DFT results

Task: estimate the r²SCAN result for LiAgSc<sub>2</sub>Se<sub>4</sub> [P2/m, monoclinic].
Answer: electron effective mass 0.93 m_e

Q: What does r²SCAN give for CePt<sub>2</sub>GaSi [P4/nmm, tetragonal]?
A: The Bader partial charge averaged over Ce sites is 1.65 e, the Bader partial charge averaged over Pt sites is -1.49 e, the Bader partial charge averaged over Ga sites is 0.37 e and the Bader partial charge averaged over Si sites is 0.96 e.

Task: estimate the r²SCAN result for LaMg<sub>2</sub>Sn<sub>2</sub> [I4/mmm, tetragonal].
Answer: Bader partial charge averaged over La sites 1.44 e, Bader partial charge averaged over Mg sites 1.46 e and Bader partial charge averaged over Sn sites -2.18 e

Q: What does r2SCAN+rVV10 give for C15H9Br2NO3 [P-1]?
A: The electron effective mass at 6° from [110] is 5.0 m_e and the electron effective mass at 10° from [1−10] is 8.8 m_e.

Task: estimate the r²SCAN result for ZnAl<sub>2</sub>(SeO<sub>3</sub>)<sub>4</sub> [Pc, monoclinic].
Answer: mean atomic volume 13.0 Å^3/atom

Task: estimate the r²SCAN result for Hf<sub>6</sub>ZrAl [Amm2, orthorhombic].
Answer: real permittivity ε′ at 633 nm -6.2 and imaginary permittivity ε″ at 633 nm 23

Task: estimate the r²SCAN result for CaPt<sub>2</sub>In<sub>7</sub> [I4/mmm, tetragonal].
Answer: shortest Pt–In bond length 2.76 angstrom and shortest Ca–In bond length 3.21 angstrom

Q: What does r²SCAN give for Ni<sub>7</sub>Ge<sub>3</sub> [C2/m, monoclinic]?
A: The mean atomic volume is 11.3 Å^3/atom.